Relaxed structures from a DFT study of Mo(C6H6)2 adsorbed on Mo(321) precovered with 10.8 O per nm²

They can include metastable forms and reference structures, such as a clean host or a free molecule. Learned potentials proposed many of the starting structures, and made any amorphous part.

A slab (C12H12Mo100O18, net moment 0.5 μB), relaxed in rev-vdW-DF2 with the first 45 atoms held:
142
Lattice="13.6343 0 0 -5.9991 12.2436 0 0 0 27.5" pbc="T T F"
Mo 0 0 6
Mo 2.363 1.36 6
Mo 4.727 2.721 6
Mo 7.09 4.081 6
Mo 9.453 5.442 6
Mo -1.818 6.802 6
Mo 0.545 8.162 6
Mo 2.909 9.523 6
Mo 5.272 10.883 6
Mo 9.271 0.291 6.841
Mo 11.635 1.652 6.841
Mo 0.364 3.012 6.841
Mo 2.727 4.373 6.841
Mo 5.09 5.733 6.841
Mo 7.453 7.093 6.841
Mo -3.818 8.454 6.841
Mo -1.454 9.814 6.841
Mo 0.909 11.175 6.841
Mo 4.908 0.583 7.683
Mo 7.272 1.943 7.683
Mo 9.635 3.304 7.683
Mo -1.636 4.664 7.683
Mo 0.727 6.025 7.683
Mo 3.09 7.385 7.683
Mo 5.454 8.745 7.683
Mo 7.817 10.106 7.683
Mo -3.454 11.466 7.683
Mo 0.545 0.875 8.525
Mo 2.909 2.235 8.525
Mo 5.272 3.595 8.525
Mo 7.635 4.956 8.525
Mo 9.998 6.316 8.525
Mo -1.272 7.677 8.525
Mo 1.091 9.037 8.525
Mo 3.454 10.397 8.525
Mo 5.817 11.758 8.525
Mo 9.817 1.166 9.366
Mo 12.18 2.526 9.366
Mo 0.909 3.887 9.366
Mo 3.272 5.247 9.366
Mo 5.636 6.608 9.366
Mo 7.999 7.968 9.366
Mo -3.272 9.328 9.366
Mo -0.909 10.689 9.366
Mo 1.454 12.049 9.366
Mo 3.104 0.117 10.218
Mo 5.468 1.474 10.212
Mo 7.834 2.829 10.212
Mo 10.198 4.184 10.214
Mo -1.073 5.557 10.215
Mo 1.288 6.917 10.214
Mo 3.651 8.272 10.198
Mo 6.019 9.639 10.21
Mo -5.251 10.995 10.212
Mo 12.413 0.422 11.041
Mo 1.142 1.787 11.044
Mo 3.508 3.152 11.041
Mo 5.875 4.499 11.028
Mo 8.241 5.857 11.025
Mo -3.037 7.218 11.042
Mo -0.678 8.591 11.046
Mo 1.675 9.944 11.03
Mo 4.041 11.307 11.059
Mo 10.384 2.044 11.932
Mo -0.891 3.401 11.943
Mo 1.474 4.766 11.944
Mo 3.849 6.123 11.902
Mo 6.208 7.491 11.907
Mo 8.582 8.826 11.931
Mo -2.705 10.203 11.944
Mo -0.359 11.573 11.929
Mo 8.027 0.677 11.953
Mo 3.683 1.068 12.773
Mo 6.047 2.413 12.757
Mo 8.43 3.779 12.762
Mo 10.787 5.136 12.768
Mo -0.485 6.5 12.772
Mo 1.884 7.855 12.76
Mo 4.249 9.212 12.755
Mo 6.653 10.538 12.754
Mo -4.67 11.935 12.775
Mo 12.992 1.25 13.505
Mo 1.758 2.642 13.488
Mo 4.11 4.026 13.504
Mo 6.474 5.329 13.462
Mo 8.833 6.714 13.516
Mo -2.434 8.059 13.498
Mo -0.066 9.456 13.505
Mo 2.191 10.755 13.512
Mo 4.713 12.096 13.523
Mo 4.231 6.898 14.293
Mo 6.614 8.147 14.318
Mo 5.969 0.078 14.433
Mo 8.346 1.415 14.423
Mo 10.711 2.756 14.417
Mo -0.548 4.148 14.435
Mo 8.942 9.568 14.444
O 3.943 10.405 14.407
Mo -2.391 10.952 14.44
Mo 1.791 5.502 14.451
O 7.016 10.06 14.732
O 4.06 0.629 14.775
O 6.442 1.99 14.762
O 8.806 3.323 14.764
O 11.169 4.67 14.767
O -0.121 6.078 14.775
O 2.329 7.414 14.75
O -4.303 11.505 14.785
O 5.985 6.436 15.126
O 10.153 0.983 15.195
O -1.093 2.321 15.169
O 1.265 3.668 15.164
O 3.596 5.052 15.164
O 8.467 7.757 15.212
O -2.867 9.119 15.173
O -0.575 10.501 15.173
O 1.754 11.884 15.203
H 3.965 11.088 16.869
C 4.939 10.676 17.131
H 11.925 0.373 17.183
H 4.241 8.611 17.151
C 5.103 9.271 17.277
C 6.052 11.54 17.309
C 6.376 8.731 17.619
H 6.5 7.654 17.741
C 7.322 11.005 17.658
C 7.485 9.602 17.818
H -5.462 11.675 17.799
H 8.457 9.186 18.087
Mo 5.799 10.278 19.21
H 3.157 11.439 20.194
H 3.365 8.953 20.488
C 4.101 11.007 20.525
H 11.146 0.679 20.586
C 4.221 9.598 20.69
C 5.23 11.847 20.745
C 5.468 9.028 21.076
C 6.476 11.278 21.133
H 5.564 7.946 21.175
C 6.595 9.869 21.299
H 7.347 11.919 21.273
H 7.556 9.43 21.568

A slab (C12H12Mo100O18, net moment 0.6 μB), relaxed in rev-vdW-DF2 with the first 45 atoms held:
142
Lattice="13.6343 0 0 -5.9991 12.2436 0 0 0 27.5" pbc="T T F"
Mo 0 0 6
Mo 2.363 1.36 6
Mo 4.727 2.721 6
Mo 7.09 4.081 6
Mo 9.453 5.442 6
Mo -1.818 6.802 6
Mo 0.545 8.162 6
Mo 2.909 9.523 6
Mo 5.272 10.883 6
Mo 9.271 0.291 6.841
Mo 11.635 1.652 6.841
Mo 0.364 3.012 6.841
Mo 2.727 4.373 6.841
Mo 5.09 5.733 6.841
Mo 7.453 7.093 6.841
Mo -3.818 8.454 6.841
Mo -1.454 9.814 6.841
Mo 0.909 11.175 6.841
Mo 4.908 0.583 7.683
Mo 7.272 1.943 7.683
Mo 9.635 3.304 7.683
Mo -1.636 4.664 7.683
Mo 0.727 6.025 7.683
Mo 3.09 7.385 7.683
Mo 5.454 8.745 7.683
Mo 7.817 10.106 7.683
Mo -3.454 11.466 7.683
Mo 0.545 0.875 8.525
Mo 2.909 2.235 8.525
Mo 5.272 3.595 8.525
Mo 7.635 4.956 8.525
Mo 9.998 6.316 8.525
Mo -1.272 7.677 8.525
Mo 1.091 9.037 8.525
Mo 3.454 10.397 8.525
Mo 5.817 11.758 8.525
Mo 9.817 1.166 9.366
Mo 12.18 2.526 9.366
Mo 0.909 3.887 9.366
Mo 3.272 5.247 9.366
Mo 5.636 6.608 9.366
Mo 7.999 7.968 9.366
Mo -3.272 9.328 9.366
Mo -0.909 10.689 9.366
Mo 1.454 12.049 9.366
Mo 3.102 0.117 10.218
Mo 5.465 1.475 10.21
Mo 7.83 2.825 10.195
Mo 10.197 4.187 10.21
Mo -1.072 5.553 10.213
Mo 1.283 6.92 10.216
Mo 3.647 8.272 10.198
Mo 6.017 9.635 10.214
Mo -5.251 10.982 10.217
Mo 12.417 0.41 11.038
Mo 1.14 1.777 11.042
Mo 3.504 3.157 11.045
Mo 5.862 4.498 11.025
Mo 1.677 9.949 11.034
Mo 8.233 5.855 11.057
Mo -3.042 7.212 11.052
Mo -0.68 8.592 11.051
Mo 4.046 11.299 11.055
Mo 8.034 0.677 11.916
Mo 10.384 2.053 11.901
Mo -0.877 3.389 11.935
Mo 1.474 4.769 11.947
Mo 3.836 6.137 11.898
Mo 6.216 7.488 11.915
Mo 8.582 8.832 11.933
Mo -2.703 10.205 11.945
Mo -0.359 11.583 11.935
Mo 6.057 2.421 12.748
Mo 3.689 1.081 12.779
Mo 8.443 3.772 12.754
Mo 10.836 5.095 12.766
Mo -0.487 6.496 12.779
Mo 1.873 7.868 12.763
Mo 4.249 9.212 12.763
Mo 6.663 10.541 12.77
Mo -4.669 11.944 12.778
Mo 12.992 1.264 13.525
Mo 1.752 2.638 13.486
Mo 4.11 4.057 13.52
Mo 6.382 5.306 13.509
Mo -2.452 8.045 13.512
Mo -0.052 9.468 13.509
Mo 2.189 10.79 13.535
Mo 4.707 12.078 13.518
Mo 8.884 6.657 13.581
Mo 8.411 1.458 14.3
Mo 10.788 2.689 14.302
Mo 4.213 6.937 14.303
Mo 6.631 8.145 14.3
O 8.12 4.944 14.421
Mo 8.949 9.541 14.443
O 3.948 10.411 14.418
Mo -2.364 10.958 14.425
Mo 5.985 0.097 14.451
Mo -0.505 4.135 14.453
Mo 1.782 5.511 14.461
O 6.514 2.008 14.736
O 2.305 7.425 14.748
O 4.062 0.642 14.779
O 11.195 4.593 14.758
O -0.132 6.082 14.783
O 7.03 10.045 14.767
O -4.281 11.474 14.778
O 10.152 1.026 15.157
O -0.994 2.323 15.225
O 1.316 3.663 15.177
O 3.583 5.073 15.176
O 5.935 6.5 15.161
O -2.848 9.13 15.175
O -0.562 10.514 15.179
O 1.748 11.915 15.207
O 8.446 7.796 15.263
H 6.275 11.706 16.247
H 1.747 1.005 16.29
C 6.228 11.688 17.336
C 1.794 0.984 17.379
H 11.354 1.425 17.499
H 7.151 9.719 17.48
H -3.313 11.235 17.456
H 0.853 2.925 17.615
C 6.73 10.557 18.037
C -3.677 12.084 18.039
C 11.707 0.555 18.052
C 1.28 2.069 18.137
Mo 0.197 0.168 18.795
C 11.687 0.537 19.474
C 6.714 10.538 19.459
C -3.657 12.026 19.461
C 1.293 2.013 19.559
H 11.308 1.398 20.025
H 7.121 9.682 19.997
H -3.272 11.14 19.965
H 0.875 2.834 20.141
C 1.826 0.87 20.221
C 6.192 11.651 20.178
H 1.817 0.818 21.311
H 6.198 11.646 21.269

A slab (C12H12Mo100O18), relaxed in rev-vdW-DF2 with the first 45 atoms held:
142
Lattice="13.6343 0 0 -5.9991 12.2436 0 0 0 27.5" pbc="T T F"
Mo 0 0 6
Mo 2.363 1.36 6
Mo 4.727 2.721 6
Mo 7.09 4.081 6
Mo 9.453 5.442 6
Mo -1.818 6.802 6
Mo 0.545 8.162 6
Mo 2.909 9.523 6
Mo 5.272 10.883 6
Mo 9.271 0.291 6.841
Mo 11.635 1.652 6.841
Mo 0.364 3.012 6.841
Mo 2.727 4.373 6.841
Mo 5.09 5.733 6.841
Mo 7.453 7.093 6.841
Mo -3.818 8.454 6.841
Mo -1.454 9.814 6.841
Mo 0.909 11.175 6.841
Mo 4.908 0.583 7.683
Mo 7.272 1.943 7.683
Mo 9.635 3.304 7.683
Mo -1.636 4.664 7.683
Mo 0.727 6.025 7.683
Mo 3.09 7.385 7.683
Mo 5.454 8.745 7.683
Mo 7.817 10.106 7.683
Mo -3.454 11.466 7.683
Mo 0.545 0.875 8.525
Mo 2.909 2.235 8.525
Mo 5.272 3.595 8.525
Mo 7.635 4.956 8.525
Mo 9.998 6.316 8.525
Mo -1.272 7.677 8.525
Mo 1.091 9.037 8.525
Mo 3.454 10.397 8.525
Mo 5.817 11.758 8.525
Mo 9.817 1.166 9.366
Mo 12.18 2.526 9.366
Mo 0.909 3.887 9.366
Mo 3.272 5.247 9.366
Mo 5.636 6.608 9.366
Mo 7.999 7.968 9.366
Mo -3.272 9.328 9.366
Mo -0.909 10.689 9.366
Mo 1.454 12.049 9.366
Mo 3.076 0.099 10.211
Mo 5.43 1.46 10.224
Mo 7.799 2.82 10.221
Mo 10.143 4.174 10.194
Mo -1.103 5.536 10.169
Mo 1.255 6.892 10.168
Mo 3.641 8.261 10.178
Mo 6.02 9.633 10.207
Mo -5.257 10.995 10.232
Mo 12.385 0.419 11.027
Mo 5.82 4.468 11.018
Mo -3.071 7.214 11.049
Mo 1.638 9.902 11.039
Mo 1.084 1.757 11.107
Mo 3.442 3.115 11.084
Mo 8.181 5.823 11.06
Mo -0.718 8.555 11.051
Mo 4.008 11.304 11.085
Mo 7.915 0.674 11.883
Mo -0.941 3.464 11.861
Mo 1.438 4.737 11.898
Mo 3.773 6.142 11.876
Mo 6.179 7.453 11.905
Mo 8.547 8.819 11.926
Mo -2.734 10.21 11.949
Mo -0.379 11.533 11.935
Mo 10.303 2.074 11.981
Mo 10.743 5.116 12.683
Mo -0.459 6.43 12.714
Mo 1.855 7.756 12.706
Mo 4.244 9.112 12.693
Mo 3.607 0.963 12.766
Mo 5.963 2.332 12.772
Mo 8.299 3.694 12.821
Mo 6.586 10.455 12.764
Mo -4.681 11.819 12.827
Mo 12.856 1.489 13.477
Mo 4.006 4.045 13.462
Mo 6.203 5.389 13.506
Mo 4.423 12.166 13.505
Mo 8.638 6.686 13.618
Mo -2.576 8.016 13.613
Mo -0.272 9.408 13.636
Mo 2.111 10.666 13.556
Mo 1.671 2.495 13.756
O -1.789 6.038 14.2
O 2.923 8.726 14.204
O 6.171 11.968 14.181
O 9.462 4.677 14.261
O 0.642 7.279 14.255
O 5.371 9.739 14.256
Mo 8.279 1.362 14.404
Mo -0.612 4.313 14.448
Mo -4.691 9.574 14.449
Mo 6.015 0.109 14.467
Mo 1.8 5.439 14.517
Mo -2.35 11.034 14.465
Mo 4.001 6.984 14.591
Mo 6.554 8.197 14.577
Mo 10.596 3.049 14.691
O 3.125 11.762 14.888
O 2.832 3.687 15.049
O 7.223 6.319 14.984
O 9.701 7.734 15.018
O 0.723 10.542 15.038
O -1.669 9.221 15.066
C 0.577 0.867 15.245
C -5.215 11.635 15.346
H -0.499 1.175 15.449
Mo 4.177 1.875 15.412
O 9.887 1.749 15.716
H 5.941 4.455 15.703
H 7.473 11.197 15.685
O 7.633 9.047 15.848
O 11.669 3.922 15.893
O 0.485 4.891 15.882
O 2.797 6.432 15.914
O 5.187 7.604 15.891
C 1.356 1.739 16.045
C 7.254 2.706 15.973
C 5.934 3.395 15.986
C -4.019 11.143 16.056
C 7.187 1.312 16.353
H 0.902 2.672 16.394
H 8.067 3.321 16.38
C -3.056 12.143 16.527
C 5.828 0.828 16.729
C 2.499 1.262 16.751
H -4.15 10.331 16.787
H 8.002 0.86 16.932
C 5.086 3.119 17.109
H -0.219 12.035 17.088
H -2.342 11.752 17.258
C 5.034 1.77 17.498
H 4.456 3.882 17.571
H 2.645 1.706 17.735
H 4.469 1.436 18.367

A slab (C12H12Mo100O18), relaxed in rev-vdW-DF2 with the first 45 atoms held:
142
Lattice="13.6343 0 0 -5.9991 12.2436 0 0 0 27.5" pbc="T T F"
Mo 0 0 6
Mo 2.363 1.36 6
Mo 4.727 2.721 6
Mo 7.09 4.081 6
Mo 9.453 5.442 6
Mo -1.818 6.802 6
Mo 0.545 8.162 6
Mo 2.909 9.523 6
Mo 5.272 10.883 6
Mo 9.271 0.291 6.841
Mo 11.635 1.652 6.841
Mo 0.364 3.012 6.841
Mo 2.727 4.373 6.841
Mo 5.09 5.733 6.841
Mo 7.453 7.093 6.841
Mo -3.818 8.454 6.841
Mo -1.454 9.814 6.841
Mo 0.909 11.175 6.841
Mo 4.908 0.583 7.683
Mo 7.272 1.943 7.683
Mo 9.635 3.304 7.683
Mo -1.636 4.664 7.683
Mo 0.727 6.025 7.683
Mo 3.09 7.385 7.683
Mo 5.454 8.745 7.683
Mo 7.817 10.106 7.683
Mo -3.454 11.466 7.683
Mo 0.545 0.875 8.525
Mo 2.909 2.235 8.525
Mo 5.272 3.595 8.525
Mo 7.635 4.956 8.525
Mo 9.998 6.316 8.525
Mo -1.272 7.677 8.525
Mo 1.091 9.037 8.525
Mo 3.454 10.397 8.525
Mo 5.817 11.758 8.525
Mo 9.817 1.166 9.366
Mo 12.18 2.526 9.366
Mo 0.909 3.887 9.366
Mo 3.272 5.247 9.366
Mo 5.636 6.608 9.366
Mo 7.999 7.968 9.366
Mo -3.272 9.328 9.366
Mo -0.909 10.689 9.366
Mo 1.454 12.049 9.366
Mo 7.837 2.826 10.098
Mo 5.42 1.451 10.188
Mo 10.192 4.194 10.165
Mo -1.066 5.549 10.187
Mo 1.296 6.901 10.22
Mo 3.67 8.275 10.239
Mo 3.064 0.089 10.252
Mo 5.999 9.63 10.277
Mo -5.277 10.967 10.283
Mo 3.476 3.121 11.046
Mo 5.828 4.506 11.014
Mo 8.193 5.841 11.034
Mo -3.056 7.182 11.041
Mo 12.412 0.404 11.078
Mo 1.125 1.762 11.061
Mo -0.688 8.551 11.071
Mo 1.67 9.91 11.076
Mo 4.026 11.299 11.063
Mo 8.004 0.692 11.833
Mo 10.343 2.093 11.837
Mo -0.883 3.44 11.858
Mo 1.514 4.787 11.873
Mo 3.87 6.134 11.877
Mo -0.38 11.566 11.937
Mo 6.224 7.477 11.954
Mo 8.556 8.845 11.958
Mo -2.698 10.161 11.966
Mo 6.172 2.372 12.514
Mo 8.36 3.7 12.626
Mo 10.78 5.068 12.703
Mo 3.705 1.031 12.835
Mo -0.433 6.41 12.802
Mo 1.979 7.817 12.791
Mo -4.603 11.934 12.93
Mo 4.29 9.283 12.984
Mo 6.642 10.614 12.997
Mo 10.485 0.037 13.481
Mo 12.919 1.347 13.535
Mo 8.827 6.553 13.533
Mo -2.48 7.912 13.521
Mo 2.099 10.852 13.534
Mo 1.699 2.659 13.574
Mo 4.164 3.941 13.62
Mo -0.122 9.343 13.584
Mo 6.424 5.196 13.725
O 5.042 2.086 14.118
Mo -0.44 4.13 14.22
Mo 10.727 2.894 14.298
Mo 2.118 5.364 14.311
Mo 4.278 6.845 14.34
Mo 5.843 0.166 14.442
Mo 6.623 8.073 14.38
O 1.635 8.983 14.438
O 1.027 1.072 14.467
O -0.757 7.561 14.457
Mo 8.961 9.32 14.495
Mo -2.357 10.708 14.496
O 3.809 10.681 14.452
O 6.191 11.995 14.456
Mo 8.181 1.669 14.628
O 4.814 8.674 14.844
O 3.912 0.317 14.942
O 7.158 9.902 14.935
O -4.237 11.16 14.857
Mo 9 4.446 15.101
O 9.987 1.151 15.165
O -1.207 2.524 15.212
O 1.64 12.059 15.173
O 1.246 3.826 15.275
O 8.379 7.579 15.293
O -2.886 8.94 15.298
O -0.542 10.539 15.264
C 5.312 4.189 15.742
O 7.911 2.938 15.918
H 5.683 3.183 15.919
C 3.858 4.348 15.912
C 6.246 5.252 16.012
H 3.32 3.482 16.309
C 3.387 5.68 16.331
C 5.699 6.563 16.315
H 7.14 4.961 16.575
H -0.579 6.329 16.642
C 4.317 6.715 16.62
H -2.91 7.136 16.576
H 6.376 7.325 16.723
H 2.393 5.774 16.794
C -2.702 6.118 16.907
C -1.379 5.656 16.963
H 3.954 7.654 17.042
C 9.885 5.29 17.347
H -0.071 4.024 17.515
C -1.101 4.383 17.463
H 8.888 5.724 17.482
C 10.171 3.984 17.81
C 11.49 3.54 17.865
H 9.36 3.337 18.149
H 11.709 2.529 18.21

A slab (C12H12Mo100O18, net moment 0.6 μB), relaxed in rev-vdW-DF2 with the first 45 atoms held:
142
Lattice="13.6343 0 0 -5.9991 12.2436 0 0 0 27.5" pbc="T T F"
Mo 0 0 6
Mo 2.363 1.36 6
Mo 4.727 2.721 6
Mo 7.09 4.081 6
Mo 9.453 5.442 6
Mo -1.818 6.802 6
Mo 0.545 8.162 6
Mo 2.909 9.523 6
Mo 5.272 10.883 6
Mo 9.271 0.291 6.841
Mo 11.635 1.652 6.841
Mo 0.364 3.012 6.841
Mo 2.727 4.373 6.841
Mo 5.09 5.733 6.841
Mo 7.453 7.093 6.841
Mo -3.818 8.454 6.841
Mo -1.454 9.814 6.841
Mo 0.909 11.175 6.841
Mo 4.908 0.583 7.683
Mo 7.272 1.943 7.683
Mo 9.635 3.304 7.683
Mo -1.636 4.664 7.683
Mo 0.727 6.025 7.683
Mo 3.09 7.385 7.683
Mo 5.454 8.745 7.683
Mo 7.817 10.106 7.683
Mo -3.454 11.466 7.683
Mo 0.545 0.875 8.525
Mo 2.909 2.235 8.525
Mo 5.272 3.595 8.525
Mo 7.635 4.956 8.525
Mo 9.998 6.316 8.525
Mo -1.272 7.677 8.525
Mo 1.091 9.037 8.525
Mo 3.454 10.397 8.525
Mo 5.817 11.758 8.525
Mo 9.817 1.166 9.366
Mo 12.18 2.526 9.366
Mo 0.909 3.887 9.366
Mo 3.272 5.247 9.366
Mo 5.636 6.608 9.366
Mo 7.999 7.968 9.366
Mo -3.272 9.328 9.366
Mo -0.909 10.689 9.366
Mo 1.454 12.049 9.366
Mo 3.103 0.117 10.217
Mo 5.468 1.474 10.211
Mo 7.835 2.829 10.212
Mo 10.199 4.184 10.213
Mo -1.073 5.557 10.215
Mo 1.288 6.918 10.214
Mo 3.652 8.273 10.2
Mo 6.019 9.639 10.214
Mo -5.252 10.994 10.214
Mo 12.412 0.42 11.044
Mo 1.141 1.786 11.044
Mo 3.507 3.152 11.041
Mo 5.876 4.499 11.027
Mo 8.243 5.858 11.026
Mo -3.038 7.218 11.041
Mo -0.679 8.592 11.045
Mo 1.676 9.945 11.029
Mo 4.042 11.307 11.06
Mo 10.385 2.044 11.934
Mo -0.89 3.4 11.944
Mo 1.474 4.766 11.943
Mo 3.849 6.122 11.901
Mo 6.208 7.492 11.905
Mo 8.58 8.827 11.936
Mo -2.706 10.204 11.942
Mo -0.359 11.575 11.925
Mo 8.027 0.678 11.953
Mo 3.681 1.067 12.769
Mo 6.048 2.414 12.755
Mo 8.432 3.779 12.762
Mo 10.789 5.135 12.768
Mo -0.485 6.502 12.773
Mo 1.882 7.858 12.76
Mo 4.25 9.214 12.761
Mo 6.653 10.537 12.766
Mo -4.672 11.931 12.775
Mo 12.991 1.248 13.509
Mo 1.758 2.639 13.487
Mo 4.111 4.023 13.503
Mo 6.476 5.326 13.46
Mo 8.836 6.714 13.518
Mo -2.435 8.061 13.497
Mo -0.067 9.462 13.498
Mo 2.193 10.759 13.512
Mo 4.713 12.098 13.527
Mo 4.231 6.891 14.288
Mo 6.621 8.142 14.31
Mo 5.965 0.082 14.425
Mo 8.347 1.416 14.424
Mo 10.71 2.756 14.421
Mo -0.549 4.149 14.434
Mo 1.792 5.495 14.446
O 3.941 10.412 14.421
Mo -2.393 10.953 14.439
Mo 8.939 9.57 14.454
O 4.058 0.632 14.771
O 6.442 1.992 14.76
O 8.805 3.324 14.764
O 11.168 4.671 14.766
O -0.117 6.078 14.778
O 2.329 7.406 14.75
O 7.015 10.055 14.761
O -4.303 11.508 14.78
O 5.985 6.437 15.125
O 10.153 0.982 15.199
O -1.092 2.325 15.164
O 1.265 3.667 15.163
O 3.595 5.05 15.167
O 8.464 7.758 15.215
O -2.866 9.118 15.168
O -0.576 10.505 15.172
O 1.747 11.888 15.205
H 4.788 9.162 16.095
H 1.46 8.875 16.334
H 4.587 11.459 17.009
C 4.941 9.314 17.169
C 1.466 8.95 17.422
H 1.24 11.109 17.434
H 5.291 7.208 17.625
H 1.798 6.815 17.711
C 4.81 10.632 17.687
C 5.2 8.216 18.035
C 1.341 10.217 18.052
C 1.668 7.78 18.204
Mo 3.304 9.277 18.735
C 4.924 10.849 19.088
C 5.307 8.435 19.436
C 1.413 10.314 19.47
H 4.799 11.852 19.495
C 1.738 7.875 19.622
C 5.166 9.751 19.962
H 1.346 11.29 19.953
H 5.478 7.593 20.108
H 1.916 6.981 20.221
C 1.609 9.143 20.256
H 5.231 9.915 21.038
H 1.692 9.221 21.341
